Calculated properties

monoclinic Ta2V2C3 (C2/m), (101) surface plane; r2SCAN; work function 3.6 eV